Computed values

Calculations on a surface Ta atom (bonded to 5 N, and to Cl and Mo of the adsorbate; 0.4 Å below the adsorbate-free surface's top heavy atom; one of 2 alike) beside intact adsorbed MoCl5 on TaN(100) (cubic, clean, distorted) (adsorbed at an areal density of 0.65/nm²) with RPBE ΔSCF on r2SCAN+rVV10 geometries (remark: its lab check passed, but had no case like this; the thin slab distorts; the surface is metastable, as it has a lower form; may be in another magnetic state; the slab is probably too thin, so it may be 0.4 eV off) yield a Ta 4f7/2 binding energy shift relative to the substrate peak of 0.04 eV.